MACE-MPA-0 (machine-learned potential) predicts that orthorhombic Mo₂AsP (Pmm2) (1 + 1 superlattice) has a bulk modulus of 213 GPa.
HSE06 hybrid DFT predicts that tetragonal GaYGe₂ (P4/mmm) has a bulk modulus of 77 GPa.